r²SCAN predicts that TlFe2Cl6 in P-31m, trigonal has a ΔEf of -1.1 eV atom⁻¹. r²SCAN predicts that NaLiS in P4/nmm, tetragonal has a ΔEf of -1.4 eV atom⁻¹. r2SCAN+rVV10 predicts that Hf2V3Co in R-3m, rhombohedral has a ΔEf of -0.2 eV atom⁻¹. r2SCAN+rVV10 predicts that Na5AsS4Br2 in Amm2, orthorhombic has a ΔEf of -1.2 eV atom⁻¹. r2SCAN+U predicts that BaSr3Mn4O12 in P-6m2 has a ΔEf of -2.5 eV atom⁻¹. r²SCAN gives CaCu5 in P6/mmm, hexagonal a ΔEf of -0.1 eV atom⁻¹. r²SCAN gives Ba2ZnAs2 in Ibam, orthorhombic a ΔEf of -1.2 eV atom⁻¹. r2SCAN+rVV10 predicts that CaLaGa3S7 in Cmm2 has a ΔEf of -1.5 eV atom⁻¹.